Computed values

MACE-MPA-0 (machine-learned potential) predicts that Ir₅PtRh₂ in C222 has a bulk modulus of 373 GPa.
PBEsol+DMFT predicts that Cd substituting for Fe in Co2FeSi in Fm-3m (1 in 8) has a largest lasting moment of a d shell in the paramagnet of 2.495 μB and a largest instantaneous moment of a d shell of 2.703 μB.
SevenNet-l3i5 (machine-learned potential) gives an AlCu₂Pt(100) slab in I-4m2 (slab thickness = 3.7 Å) a surface energy of 1.6 J/m².
DFT (r2SCAN) predicts that a nickel atom occupying a palladium lattice site (Ni_Pd) in PdPtSi in Pnma (site fraction 1/8) has a lattice constant a of 6.404 Å, a lattice constant b of 3.731 Å, a lattice constant c of 7.220 Å, a mean distance from the doped site to its 13 nearest neighbours of 2.818 Å and a change in volume per atom of -0.915 %.
LAK gives Sn substituting for Sb in Sr3SbBr3 in Pm-3m (1 in 4) a net spin moment of the cell of 1 μB and a largest spin moment on one atom of 0.252 μB.
DFT (PBEsol) gives a Co₃NiPt₃(11-20) slab in R3m (slab thickness = 4.0 Å) a magnetic moment of 1.1 μB per atom.
DFT (PBEsol) predicts that In2Al2PSbAs2 in Cmm2 has a formation energy of -0.2 eV per atom.
PET-MAD-S 1.6 (machine-learned potential) predicts that C₂PSnTa₄ in P-6m2 has a formation energy of -0.7 eV per atom.
rev-vdW-DF2 gives a two-dimensional crystal of Mo₃ReS₁₀W in Cm (2-layer-thick film) a density of states within about 0.2 eV of the Fermi level of 0.379 states/eV per atom.
DFT (PBEsol) gives NbNi₂Rh in Pmmn an elastic Debye temperature of 446.5 K.
DFT (r2SCAN) gives a SnTe₃(110) slab in P4/mmm (slab thickness = 18.9 Å) a mean distance to the nearest neighbour of 3.016 Å, a distance between the film's outermost nuclei of 15.98 Å and a shortest distance between two atoms of 2.974 Å.
DFT (PBEsol) predicts that Mn₂NiPt₆ in Fmmm (remark: not the ground state) has a longitudinal speed of sound in a polycrystal of 4.527 km/s, a transverse speed of sound in a polycrystal of 2.276 km/s and an elastic Debye temperature of 315.2 K.
PET-OMAD-S (machine-learned potential) gives an Ag₂Al₂Y(110) slab in P4/nmm (slab thickness = 6.4 Å) a surface energy of 1.3 J/m².
hybrid DFT (HSE06) predicts that AlIn₂N₃ in I-4m2 has a theoretical smallest direct gap of 1.588 eV.
DFT (PBEsol) predicts that an iron atom occupying a molybdenum lattice site (Fe_Mo) in MoNiRuW in Pmm2 (site fraction 1/8) has a density of states within about 0.4 eV of the Fermi level of 0.965 states/eV per atom.
DFT (PBEsol) gives a lutetium atom occupying a barium lattice site (Lu_Ba) (site 1 of 2) in BaO₃Ti in C222₁ (site fraction 1/6) (remark: doubtful) a substitution energy of 0.9 eV.
DFT (r2SCAN) predicts that BiGeSe₂Y₄ in P2/m has a density of states within about 0.4 eV of the Fermi level of 0.269 states/eV per atom.
DFT (r2SCAN) predicts that K substituting for Ca in CaF2 in Fm-3m (25% K) has a lattice constant a of 5.576 Å, a mean distance from the doped site to its 8 nearest neighbours of 2.553 Å and a change in volume per atom of 7.733 %.
r2SCAN+rVV10 gives CoSiZr in Pnma a density of states within about 0.4 eV of the Fermi level of 0.651 states/eV per atom.
hybrid DFT (HSE06) predicts that an Au₃Ga₂Y(100) slab in C2/m (slab thickness = 7.6 Å) has a theoretical band gap of 0.0 eV.
PBEsol+DMFT predicts that the (10-10) surface of NiAl6 in R-3 (10.5 Å film) has a largest lasting moment of a d shell in the paramagnet of 0.035 μB, a largest instantaneous moment of a d shell of 0.994 μB and a mass enhancement of the quasiparticles of 1.036.
DFT (r2SCAN) predicts that a neutral germanium-on-silicon antisite defect (Ge_Si) (site 6 of 9) in GeSi₉Sn₂ in P1 (calculated in a cell of 24 atoms) has a theoretical widest gap near the Fermi level of 0.400 eV and a theoretical gap between filled and empty levels of 0.400 eV.
hybrid DFT (HSE06) predicts that Y2Sc4P2As3Sb in Cm has a theoretical band gap of 0.0 eV.
hybrid DFT (HSE06) gives a thin film exposing the (110) face of AlCuMnPt (thickness ~11 Å, Ga replacing the outermost Al atoms) a magnetic moment of 1.1 μB per atom.